Calculated properties

Zn segregated to the Σ11 (113)[1-10] symmetric tilt GB in face-centred cubic Cu, occupying Cu lattice sites, 1.18 solutes per nm²
functional: r2SCAN + Landauer transport
remark: this method missed its lab check on pure metals' clean boundaries; may not be converged
solute-induced increase in specific grain boundary resistance: 0.0009 fΩ m²
area-specific resistance: 0.0659 fΩ m²
⟨R⟩, average electron reflection probability: 6.96 %
specific Landauer conductance (per unit area): 1.055 ×10¹⁵ S/m²

Cu at the Σ13 (510) symmetric tilt boundary with a [001] tilt axis in bcc molybdenum, interstitial occupancy, solute areal density of 3.95×10¹⁴ cm⁻²
functional: r2SCAN + Landauer transport
remark: this method missed its lab check on pure metals' clean boundaries; may not be converged
solute-induced increase in specific grain boundary resistance: 0.124 fΩ m²
area-specific resistance: 0.712 fΩ m²
⟨R⟩, average electron reflection probability: 46.8 %
specific Landauer conductance (per unit area): 0.6571 ×10¹⁵ S/m²

O interstitial at the asymmetric 70° (10 -6 -4 1)/(8 -6 -2 -9) grain boundary in hcp Ru, MLIP stability rank 11/137 (rank 1 most stable), solute coverage 0.99 atoms/nm²
functional: LAK + Landauer transport
remark: the same calculation in r2SCAN missed its lab check on pure metals' clean boundaries
solute-induced increase in specific grain boundary resistance: 0.072 fΩ m²
area-specific resistance: 0.837 fΩ m²
average electron reflection coefficient, incident from the (10 -6 -4 1) grain: 54.2 %
average electron reflection coefficient, incident from the (8 -6 -2 -9) grain: 59.7 %
specific Landauer conductance (per unit area): 0.6801 ×10¹⁵ S/m²